Simulation summary

## orthorhombic Mg(NH2)Br (space group C2221)
HSE06 results
calculated min. direct gap: 5.40 eV

## monoclinic Cs2Zn3N2S (space group Cc)
r2SCAN results
volume: 25.1 Å³ per atom

## rhombohedral MgCr3O6 (space group R3)
r2SCAN results
remark: the magnetic order is undecided
maximum atomic magnetic moment μ_max: 2.23 μB
net magnetization: 0.00 T
E(lowest non-FM order) − E(FM): -3.3 meV per magnetic atom

## Li4CrReO6 (space group C2)
r²SCAN+rVV10 results
net magnetic moment μ: 0.00 μB per atom

## triclinic Li3Tl3Gd2F12 (space group P1)
r²SCAN+rVV10 results
heat of formation: -3.20 eV atom⁻¹

## tetragonal Cr8NiZn (space group P4mm), without spin polarization
PBE results
calculated density: 7.65 g/cm3
atomization energy per atom: 3.82 eV atom⁻¹
N(E_F): 1.14 per eV per atom

## cubic GdMg7 (space group Fm-3m)
r2SCAN results
G-modulus: 14 GPa
E: 37 GPa

## rhombohedral Y5Hf2C2N5 (space group R-3m), without spin polarization
r2SCAN results
calculated density: 7.55 g/cm3
atomization energy per atom: 6.80 eV atom⁻¹
N(E_F): 0.06 per eV per atom

## monoclinic Li5MoAs3 (space group C2/m)
r2SCAN results
calculated density: 3.61 g/cm3
energy relative to the most stable decomposition products: 50 meV/atom
atomization energy per atom: 3.10 eV atom⁻¹
N(E_F): 0.18 per eV per atom

## monoclinic Rb2PaTaSe6 (space group P21/c)
r²SCAN+rVV10 results
calculated density: 5.91 g/cm3
energy relative to the most stable decomposition products: 19 meV/atom
atomization energy per atom: 4.62 eV atom⁻¹

## hexagonal CsTaO2F2 (space group P-62m)
r²SCAN+rVV10 results
heat of formation: -3.30 eV atom⁻¹

## cubic antiperovskite Mg3PN
r2SCAN results
volume: 14.4 Å³ per atom

## IrBeSi (space group Pnma)
r2SCAN results
calculated density: 10.60 g/cm3
atomization energy per atom: 5.78 eV atom⁻¹
N(E_F): 0.159 per eV per atom

## triclinic Be3H4ClF (space group P1)
HSE06 results
ε(0): 3.6

## monoclinic Pb2CdWO6 (space group C2)
r2SCAN results
volume: 14.1 Å³ per atom

## orthorhombic Ni3SnP2 (space group Cmc21)
r2SCAN results
calculated density: 7.18 g/cm3
energy relative to the most stable decomposition products: 30 meV/atom
atomization energy per atom: 4.40 eV atom⁻¹
N(E_F): 0.35 per eV per atom